Calculations on Zn3Mg2O5 (Imm2) with r²SCAN (remark: doubtful: it includes the strain energy of another functional's geometry) yield a formation energy of -2.11 eV/atom.

With GGA-PBEsol, we obtain for LaBN2 (P-1) a formation energy of -1.49 eV/atom.

Calculations on Ba4H3FCl4 (I-42m) with GGA-PBE yield a formation energy of -2.03 eV/atom.

Calculations on thortveitite-type In2Ge2O7 (C2/m) with SevenNet-0 (machine-learned potential) yield a formation energy of -1.67 eV/atom.

Calculations on Ga3AlInN5 (P2/m) with AM05 (remark: doubtful: it includes the strain energy of another functional's geometry) yield a formation energy of -0.35 eV/atom.

With PBE+D3(BJ), we obtain for Zn3MgO4 (Pm-3m) (remark: doubtful: it includes the strain energy of another functional's geometry) a formation energy of -1.70 eV/atom.

Calculations on GaLiCs2H6 (P-3m1) with DFT-LDA yield a formation energy of -0.32 eV/atom.

With GGA-PBE, we obtain for InYN2 (P4/mmm) (remark: doubtful: it includes the strain energy of another functional's geometry) a formation energy of -0.66 eV/atom.